Calculated properties

compound & system & method & remark & result \\
\hline
amorphous mixed oxide of indium, gallium and zinc in the atomic proportions 5:1:6 & nearest metal to an H on metal at an O vacancy holding two H (charge 0) & LAK on r2SCAN geometries & such values missed their lab check, which had only other elements; a learned potential made the glass; most sites include a lasting rearrangement of the glass & mean absolute ¹¹⁵In NQCC (C_Q) for 4 sites occupied by In 206 MHz; minimum magnitude of the ¹¹⁵In quadrupolar coupling constant C_Q over 4 In sites 143 MHz; maximum magnitude of the ¹¹⁵In quadrupolar coupling constant C_Q over 4 In sites 334 MHz; site-to-site variation in the absolute ¹¹⁵In quadrupole coupling constant C_Q (1σ, 4 indium sites) 87 MHz \\
amorphous mixed oxide of indium, gallium and zinc in the atomic proportions 5:1:3 & metal with a share of the trapped electrons at an O vacancy holding one H (charge -1; with two electrons trapped on metals) & LAK on r2SCAN geometries & such values missed their lab check, which had only other elements; a learned potential made the glass; most sites may ionize in a larger cell; most sites are probably less stable than at charge +1 & mean absolute ¹¹⁵In NQCC (C_Q) for 30 sites occupied by In 257 MHz; minimum magnitude of the ¹¹⁵In quadrupolar coupling constant C_Q over 30 In sites 82 MHz; maximum magnitude of the ¹¹⁵In quadrupolar coupling constant C_Q over 30 In sites 431 MHz; site-to-site variation in the absolute ¹¹⁵In quadrupole coupling constant C_Q (1σ, 30 indium sites) 88 MHz; mean absolute ¹¹⁵In NQCC (C_Q) for the 20 sites with 4 O in the first coordination shell 245 MHz; mean absolute ¹¹⁵In NQCC (C_Q) for the 6 sites with 5 O in the first coordination shell 203 MHz \\
non-crystalline In-Zn oxide of metal composition In:Zn = 1:5 & metal with a share of the trapped electrons at interstitial H (charge -1; with two electrons trapped on metals) & HSE06 on r2SCAN geometries & such values missed their lab check, which had only other elements; a learned potential made the glass; most sites may ionize in a larger cell; most sites include a lasting rearrangement of the glass; most sites are probably less stable than at charge +1 & mean absolute ¹¹⁵In NQCC (C_Q) for 14 sites occupied by In 285 MHz; minimum magnitude of the ¹¹⁵In quadrupolar coupling constant C_Q over 14 In sites 128 MHz; maximum magnitude of the ¹¹⁵In quadrupolar coupling constant C_Q over 14 In sites 432 MHz; site-to-site variation in the absolute ¹¹⁵In quadrupole coupling constant C_Q (1σ, 14 indium sites) 102 MHz; mean absolute ¹¹⁵In NQCC (C_Q) for the 7 sites with 3 O in the first coordination shell 347 MHz; mean absolute ¹¹⁵In NQCC (C_Q) for the 6 sites with 4 O in the first coordination shell 218 MHz \\
amorphous mixed oxide of indium, gallium and zinc in the atomic proportions 2:1:2 & nearest metal to an H on metal at an O vacancy holding two H (charge 0) & LAK on r2SCAN geometries & such values missed their lab check, which had only other elements; a learned potential made the glass; some sites include a lasting rearrangement of the glass & mean absolute ¹¹⁵In NQCC (C_Q) for 7 sites occupied by In 281 MHz; minimum magnitude of the ¹¹⁵In quadrupolar coupling constant C_Q over 7 In sites 113 MHz; maximum magnitude of the ¹¹⁵In quadrupolar coupling constant C_Q over 7 In sites 465 MHz; site-to-site variation in the absolute ¹¹⁵In quadrupole coupling constant C_Q (1σ, 7 indium sites) 131 MHz \\
non-crystalline In-Zn oxide of metal composition In:Zn = 5:1 & metal with a share of the trapped electrons at an O vacancy holding one H (charge -1; with two electrons trapped on metals) & r2SCAN & such values missed their lab check, which had only other elements; a learned potential made the glass; most sites may ionize in a larger cell; some sites aren't minima in HSE06; most sites are probably less stable than at charge +1 & mean absolute ¹¹⁵In NQCC (C_Q) for 21 sites occupied by In 243 MHz; minimum magnitude of the ¹¹⁵In quadrupolar coupling constant C_Q over 21 In sites 156 MHz; maximum magnitude of the ¹¹⁵In quadrupolar coupling constant C_Q over 21 In sites 416 MHz; site-to-site variation in the absolute ¹¹⁵In quadrupole coupling constant C_Q (1σ, 21 indium sites) 68 MHz; mean absolute ¹¹⁵In NQCC (C_Q) for the 5 sites with 3 O in the first coordination shell 289 MHz; mean absolute ¹¹⁵In NQCC (C_Q) for the 12 sites with 4 O in the first coordination shell 215 MHz \\